r2SCAN+U run on Ca4Mn3O3(BO3)3(CO3) in P63, No. 173 finished: Pugh ratio (K/G) = 1.78, longitudinal elastic wave velocity (vl) = 7.51 km/s, transverse wave speed cT = 4.25 km/s, mean sound speed = 4.73 km/s, TD = 632 K, κL,min = 1.8 W/(m·K)
r2SCAN+U run on Rb2UCl4F2 in C2/m finished: calculated bandgap = 2.14 eV
r²SCAN run on Ag4Au3In in C2/m, No. 12 finished: calculated bandgap = 0.00 eV
r²SCAN run on Ba2Mg in P4/mmm, No. 123 finished: reflectance dip wavelength = 410 nm, reflectance at the dip = 48 %
r²SCAN run on NiPd5Cu2 in Pbam finished: formation energy per atom = -0.06 eV/atom
HSE run on GaTiF6 in P-1, No. 2 finished: calculated bandgap = 3.25 eV
r2SCAN+rVV10 run on CuIn5Te8 in P-42m, No. 111 finished: incompressibility = 31 GPa
r²SCAN run on ordered Hf2In2.5Al0.5 in P4/m, No. 83 finished: mean Hf Bader volume = 18.4 Å3, mean In Bader volume = 23.6 Å3, mean Al Bader volume = 18.2 Å3